Calculated properties

compound  system  method  remark  segregation energy from its most stable site in bulk Mo (negative if bound) [eV]
C_i at the Σ17 (1 5̄ 5)/(7̄ 1̄ 1) asymmetric GB of bcc Mo, 61.9° misorientation  site ranked 34 of 64 from the most stable by a learned potential, 0.71 solute atoms per nm²  DFT-r2SCAN  not checked against measurements; may depend on the cell's size  -0.71